{"formula": "Mg2CdSe3", "sg": "Cc", "case": "(010) surface", "xc": "r²SCAN", "ionization energy [eV]": 6.44}
{"formula": "orthorhombic InAsS3", "sg": "Cmc21", "case": "(010) slab", "xc": "r2SCAN+rVV10", "ionization energy [eV]": 6.02}
{"formula": "orthorhombic Li2CdCl4", "sg": "Imma", "case": "(101) slab", "xc": "r²SCAN", "ionization energy [eV]": 7.18}
{"formula": "NiTeO3", "sg": "Pnma", "case": "(001) surface", "xc": "r2SCAN+U", "ionization energy [eV]": 5.94}
{"formula": "orthorhombic RbLuZnSe3", "sg": "Cmcm", "case": "(010) slab", "xc": "r²SCAN", "ionization energy [eV]": 2.96}
{"formula": "scheelite-type YAsO4", "sg": "I41/a", "case": "(001) slab", "xc": "r²SCAN", "ionization energy [eV]": 7.68}
{"formula": "orthorhombic CaTa2O6", "sg": "Pbcn", "case": "(010) slab", "xc": "r²SCAN", "ionization energy [eV]": 7.53}
{"formula": "chalcopyrite CuAlS2", "sg": "I-42d", "case": "(110) slab", "xc": "r2SCAN+rVV10", "ionization energy [eV]": 5.68}
{"formula": "rhombohedral InSnTe", "sg": "R-3m", "case": "(0001) slab", "xc": "r2SCAN+rVV10", "ionization energy [eV]": 4.91}
{"formula": "triclinic K2GeSe3", "sg": "P-1", "case": "(101) slab", "xc": "r2SCAN+rVV10", "ionization energy [eV]": 4.91}
{"formula": "BiRhTe", "sg": "P213", "case": "(100) surface", "xc": "r2SCAN+rVV10", "ionization energy [eV]": 4.73}
{"formula": "orthorhombic CaSn2O3", "sg": "Pnma", "case": "(010) slab", "xc": "r²SCAN", "ionization energy [eV]": 5.08}
{"formula": "orthorhombic Rb2HfO3", "sg": "Cmcm", "case": "(110) slab", "xc": "r²SCAN", "ionization energy [eV]": 3.27}
{"formula": "orthorhombic YTeBr", "sg": "Pmmn", "case": "(001) slab", "xc": "r2SCAN+rVV10", "ionization energy [eV]": 5.75}
{"formula": "tetragonal Ba4In2Te2Se5", "sg": "P4/mbm", "case": "(100) slab", "xc": "r2SCAN+rVV10", "ionization energy [eV]": 4.98}
{"formula": "orthorhombic YbBr2", "sg": "Pnnm", "case": "(100) slab", "xc": "r²SCAN", "ionization energy [eV]": 3.81}
{"formula": "tetragonal Cs3P7", "sg": "P41", "case": "(110) slab", "xc": "r²SCAN", "ionization energy [eV]": 3.59}
{"formula": "orthorhombic ordered MgSe0.8S0.2", "sg": "Cmc21", "case": "(510) slab", "xc": "r²SCAN", "ionization energy [eV]": 6.43}
{"formula": "Sr2NiMoO6", "sg": "I4/m", "case": "(100) surface", "xc": "r²SCAN", "ionization energy [eV]": 5.60}
{"formula": "orthorhombic CrO(PO4)", "sg": "Pnma", "case": "(101) slab", "xc": "r2SCAN+rVV10", "ionization energy [eV]": 7.28}
{"formula": "rhombohedral BaSn(BO3)2", "sg": "R-3", "case": "(10-14) slab", "xc": "r²SCAN", "ionization energy [eV]": 6.01}
{"formula": "orthorhombic PaVO5", "sg": "Pbcm", "case": "(031) slab", "xc": "r2SCAN+rVV10", "ionization energy [eV]": 7.13}
{"formula": "rhombohedral Pr6OsO12", "sg": "R-3", "case": "(0001) slab", "xc": "r²SCAN", "remark": "4f levels left out", "ionization energy [eV]": 4.58}
{"formula": "tetragonal Na2Ti2As2O", "sg": "I4/mmm", "case": "(001) slab", "xc": "r²SCAN", "ionization energy [eV]": 2.51}